Simulation summary

Crystal, Space group, Theory, Calculated bandgap [eV]
hexagonal Te4Ti3, "P6_3/m, no. 176", r2SCAN+rVV10, 0.00